First-principles data

normal spinel magnesium aluminum oxide by PBEsol => conduction-band effective mass 0.37 m_e
C5H5Cl3Ti (P21/m), under 1.5 GPa pressure by rVV10 (remark: doubtful: the cell may not be fully relaxed) => conduction-band effective mass 3.73 m_e
Ge5 Se5 Sn1 Te1 (P3m1) by TASK => conduction-band effective mass 0.23 m_e
Li3 O1 P1 Se3 (Cm) by r2SCAN => conduction-band effective mass 1.01 m_e
Rb1 Te1 (Pbam) by PBEsol (remark: doubtful) => conduction-band effective mass 0.74 m_e
tetragonal tungsten bronze K2LaNb5O15 (P4/mbm), -2.4% (001) biaxial strain by PBEsol => conduction-band effective mass 0.69 m_e
B2 Mg1 S4 (I4/m) by r2SCAN => conduction-band effective mass 0.60 m_e
titanium orthosilicate (P21) by GAM => conduction-band effective mass 7.91 m_e
baddeleyite (zirconium oxide), [010], [100] shear strain component = +4.5% by LDA (remark: doubtful: the k-points may have missed a band edge, or a crossing of bands) => conduction-band effective mass 1.87 m_e
Nb2 Rh2 Sb1 Tl1 (I-42d) by r2SCAN => conduction-band effective mass 0.32 m_e
ordered K0.4Li0.6Br (C2/m) by WC => conduction-band effective mass 0.36 m_e
Hf2N2Se (P63/mmc), +0.8% biaxial strain in the (0001) plane by mBJ => conduction-band effective mass 0.46 m_e